CH₃CH(CH₃)OH/Rh(111) precovered with hfac at a density of 1.3 nm⁻², 1.57 nm² cell, hfac: hexafluoroacetylacetonate | r²SCAN+rVV10//rev-vdW-DF2 (remark: the same calculation in rev-vdW-DF2 missed its lab check on clean surfaces; the slab's lower magnetic state isn't used) | adsorption energy E_ads (negative = bound) -1.57 eV
Al(N(CH3)2)3 adsorbed on Al/Sc-terminated Al3Sc(111) precovered with 3.4 N(CH3)2 per nm², 2.03 nm² cell | optB88-vdW//rev-vdW-DF2 (remark: the same calculation in rev-vdW-DF2 missed its lab check on clean surfaces) | adsorption energy E_ads (negative = bound) -0.81 eV
Al(CH₃)₂Cl on Al/Ir-terminated IrAl(110) with 15.6 preadsorbed Ir atoms per nm², 1.02 nm² cell | r²SCAN+rVV10//rev-vdW-DF2 (remark: the same calculation in rev-vdW-DF2 missed its lab check on clean surfaces; a bond is so stretched that an adsorbate may be little more than its pieces; an adsorbed state may be short-lived; it may split as it lands) | adsorption energy E_ads (negative = bound) -2.87 eV | E_ads − E_ads(clean surface), positive if weaker -0.67 eV
SiH₂Cl₂ adsorbed on Ge(111)-(1×1)-Cl with monolayer Cl termination of the top Ge atoms, coverage 0.80 per nm², intact | RPBE-D3//r²SCAN+rVV10 (remark: not checked against measurements) | adsorption energy (negative if bound) -0.23 eV
Zr(NMe2)4 adsorbed on bare wurtzite ZnO(10-10), coverage 0.54 per nm², intact | rev-vdW-DF2//r²SCAN+rVV10 (remark: not checked against measurements) | adsorption energy (negative if bound) -3.49 eV
Al(Me-amd)I2 adsorbed on Al/Cu-terminated η2-CuAl(001) (axes b < c < a), Me-amd: N,N'-dimethylacetamidinate | RPBE//rev-vdW-DF2 (remark: the same calculation in rev-vdW-DF2 missed its lab check) | adsorption energy E_ads (negative = bound) -0.66 eV | energy of formation from Al(s), CH₄(g), NH₃(g), HI(g) and H₂(g) 1.56 eV
Ti(CH3)2Cp2 adsorbed on N/Ti-terminated TiN(100) | RPBE//rev-vdW-DF2 (remark: the same calculation in rev-vdW-DF2 missed its lab check) | adsorption energy E_ads (negative = bound) 0.29 eV | formation energy relative to Ti(s), CH₄(g) and H₂(g) 13.62 eV
Ru(cymene)(tmm) adsorbed on Ru(0001) precovered with 7.5 NH per nm², 1.59 nm² cell, cymene: p-cymene, tmm: trimethylenemethane | RPBE//rev-vdW-DF2 (remark: the same calculation in rev-vdW-DF2 missed its lab check on clean surfaces; the layer has a lower arrangement that the search missed) | adsorption energy E_ads (negative = bound) 0.44 eV
Cu(110) with adsorbed CF₂ and no other surface species or termination layer, coverage 0.93 per nm², intact | r²SCAN+rVV10 (remark: this method missed its lab check) | adsorption energy (negative if bound) -2.03 eV
H2 adsorbed on Si-terminated NiSi2(111) precovered with 7.8 Cl per nm², 1.15 nm² cell | rev-vdW-DF2 (remark: this method missed its lab check on clean surfaces) | adsorption energy E_ads (negative = bound) -0.04 eV | E_ads − E_ads(clean surface), positive if weaker 0.01 eV
PF₃ adsorbed on Ni-terminated δ-Ni₂Si(100) (axes b < a < c) precovered with 8.6 SiCl per nm², 1.05 nm² cell | RPBE//rev-vdW-DF2 (remark: the same calculation in rev-vdW-DF2 missed its lab check on clean surfaces; the layer rearranges into a lower form than its reference) | adsorption energy E_ads (negative = bound) 0.06 eV
Ni(iPr-dad)2 adsorbed on Al/Ni-terminated NiAl(110) precovered with 8.5 H per nm², 1.64 nm² cell, iPr-dad: 1,4-diisopropyl-1,4-diazabutadiene | optB88-vdW//rev-vdW-DF2 (remark: the same calculation in rev-vdW-DF2 missed its lab check on clean surfaces) | adsorption energy E_ads (negative = bound) -1.28 eV | E_ads − E_ads(clean surface), positive if weaker 0.10 eV
CoCp2 adsorbed on Si(110), with one H on each top Si atom, coverage 0.80 per nm², intact | rev-vdW-DF2//r²SCAN+rVV10 (remark: not checked against measurements) | adsorption energy (negative if bound) -0.40 eV
CH₃ on Co/Si-terminated CoSi(100) + 1.3 iPr-amd/nm² precoverage, 1.56 nm² cell, iPr-amd: N,N'-diisopropylacetamidinate | rev-vdW-DF2 (remark: this method missed its lab check on clean surfaces) | adsorption energy E_ads (negative = bound) -2.17 eV
TiCl₃ on Al₃Ti(110) with Al termination and an C precoverage of 10.7 per nm², 1.4 nm² cell | rev-vdW-DF2 (remark: this method missed its lab check on clean surfaces; the surface itself rearranges; a ligand has nearly left the adsorbed molecule; the layer has a lower arrangement that the search missed; may include a further rebuilding of the surface) | adsorption energy E_ads (negative = bound) -4.42 eV
SiH(NMe2)3 adsorbed on a free monolayer of WSe2, coverage 0.66 per nm², intact | HSE06-D3//r²SCAN+rVV10 (remark: not checked against measurements) | adsorption energy (negative if bound) -0.96 eV
adsorbed SiH₃Cl on the Si-terminated tetragonal-phase MoSi₂(112) slab with a preadsorbed C₆H₆ coverage of 1.8 nm⁻², 1.65 nm² cell | rev-vdW-DF2 (remark: this method missed its lab check on clean surfaces) | adsorption energy E_ads (negative = bound) -0.43 eV
MeOH adsorbed on β-Si3N4(10-10) with 4.5 NH2 and 4.5 NH per nm², coverage 0.76 per nm², intact | HSE06-D3//r²SCAN+rVV10 (remark: not checked against measurements) | adsorption energy (negative if bound) -0.70 eV
PH3 adsorbed on bare 4H-SiC(11-20), coverage 0.93 per nm², intact | rev-vdW-DF2//r²SCAN+rVV10 (remark: the same calculation in r2SCAN+rVV10 missed its lab check; at best metastable, as a reacted form is lower in r2SCAN+rVV10) | adsorption energy (negative if bound) -1.28 eV
N₂O on (CH₃)₃CN-precovered Mo(110) (2.9 (CH₃)₃CN/nm²), 1.75 nm² cell | rev-vdW-DF2 (remark: this method missed its lab check on clean surfaces; an adsorbed state may be short-lived; it may split as it lands) | adsorption energy E_ads (negative = bound) -2.41 eV
InCl₃ adsorbed at the bare (1̄11) face of monoclinic HfO₂, coverage 0.76 per nm², intact | rev-vdW-DF2//r²SCAN+rVV10 (remark: not checked against measurements; counts from the monomer, though the vapour can be largely dimers) | adsorption energy (negative if bound) -2.54 eV
HI on PF₃-precovered Ir(111) (2.9 PF₃/nm²), 1.03 nm² cell | RPBE//rev-vdW-DF2 (remark: the same calculation in rev-vdW-DF2 missed its lab check on clean surfaces) | adsorption energy E_ads (negative = bound) -0.12 eV
W(CO)₆ on free-standing monolayer MoS₂ with 1/16 of the top-layer S atoms removed, coverage 0.72 per nm², intact | ωB97M-V//r²SCAN+rVV10 (remark: not checked against measurements; at best metastable, as a reacted form is lower in r2SCAN+rVV10) | adsorption energy (negative if bound) -0.55 eV
acetic acid adsorbed on α-quartz SiO2(0001) with 9.7 F per nm², coverage 0.70 per nm², intact | RPBE-D3//r²SCAN+rVV10 (remark: not checked against measurements) | adsorption energy (negative if bound) -0.25 eV